Calculated properties

amorphous InGaZnO4 (cooled at 3 K/ps), In atom (bonded to 6 O at 2.09 to 2.37 Å), defect-free, quenched sample 7 | r²SCAN with semicore states (remark: such values missed their lab check, which had only other elements; a learned potential made the glass) | ¹¹⁵In quadrupolar coupling constant C_Q 136 MHz